First-principles data

r2SCAN meta-GGA predicts that B2Co3Hf (P6/mmm) has a bulk modulus of 273 GPa.
r²SCAN shifted to the HSE06 gap gives FrO6PuSb (C2/m) a calculated onset above band gap of 0.37 eV, an onset of direct absorption at 10 per μm of 3.16 eV, a direct absorption at 589 nm of 0.032 per μm and an efficiency of an ideal solar cell 0.5 μm thick by direct absorption of 10.6 %.
r2SCAN meta-GGA predicts that OPb3Zr5 (P63/mcm) has an elastic constant (C11) of 198 GPa, an elastic constant (C12) of 99.9 GPa, an elastic constant (C13) of 66.2 GPa, an elastic constant (C33) of 211 GPa and an elastic constant (C44) of 38.5 GPa.
r²SCAN+rVV10 shifted to the HSE06 gap predicts that C8H8OS2 (P21) has a refractive index at 589 nm (along b) of 1.80, a refractive index at 589 nm (nearly perpendicular to the bc plane) of 1.93 and a refractive index at 589 nm (at 5° from c) of 2.05.
r2SCAN meta-GGA predicts that the 193Ir Mössbauer spectrum of Ca2Ga3Ir4Zn (P-4m2) has a mean isomer shift against Ir metal of 0.41 mm/s.
r²SCAN+rVV10 gives Bi2Br9Rb3 (P21/c) a mean Bader basin volume (Rb) of 29.1 Å³, a mean Bader basin volume (Bi) of 22.1 Å³ and a mean Bader basin volume (Br) of 41.6 Å³.
r2SCAN meta-GGA gives Pt2CoGa (I4/mmm) a log moment slope with log volume of 0.53 and a hydrostatic bulk modulus of 212 GPa.
r2SCAN meta-GGA gives AlFeTa4 (P4/mcc) a log moment slope with log volume of 2.26 and a hydrostatic bulk modulus of 193 GPa.
r²SCAN+rVV10 predicts that AsLa4S3 (Pm-3m) has a field gradient Vzz (As) of 0.00 ×10²¹ V/m², a field gradient Vzz (S) of 0.53 ×10²¹ V/m², a field gradient's asymmetry (S) of 0.00, a quadrupole coupling size (S) of 0.892 MHz and a highest NQR line (S) of 0.446 MHz.
r2SCAN meta-GGA predicts that Ba3Ga4In7 (C2/m) has a mean Bader charge (Ba) of 1.18 e, a mean Bader charge (In) of -0.22 e and a mean Bader charge (Ga) of -0.50 e.
r2SCAN meta-GGA predicts that Au2BiIn (Pmmn) has a calculated band gap of 0.00 eV.
r2SCAN meta-GGA gives AgCs2F12Tl3 (R-3m) a field gradient Vzz (Cs) of 2.36 ×10²¹ V/m², a field gradient's asymmetry (Cs) of 0.00, a quadrupole coupling size (Cs) of 0.196 MHz, a highest NQR line (Cs) of 0.042 MHz, a field gradient Vzz (Tl) of -22.8 ×10²¹ V/m² and a field gradient's asymmetry (Tl) of 0.67.
r²SCAN+U+rVV10 shifted to the HSE06 gap gives Br9K3Ti2 (P21) a refractive index at long wavelengths of 1.87, an electronic permittivity of 3.51, a refractive index at 589 nm of 1.95, a birefringence at long wavelengths of 0.025, a birefringence at 589 nm of 0.037 and an onset of direct absorption at 1 per μm of 2.65 eV.
r2SCAN meta-GGA predicts that Ge3TiY (P63/mmc) has an absorption of a small sphere in water (400 to 700 nm) of 9.8 μm²/μm³ and an absorption of a small sphere in water (700 to 1350 nm) of 4.1 μm²/μm³.
r2SCAN meta-GGA predicts that Hf3Ni2Cu3 (P-62m) has a states at the Fermi level per eV per atom of its element (Hf 5d) of 0.86, a states at the Fermi level per eV per atom of its element (Ni 3d) of 0.24 and a states at the Fermi level per eV per atom of its element (Cu 3d) of 0.10.
HSE06 hybrid DFT predicts that SrCaCoO4 (P-1) has a sizes of the largest moments within atomic spheres (Co) of 3.02 μB and a sizes of the largest moments within atomic spheres (O) of 0.44 μB.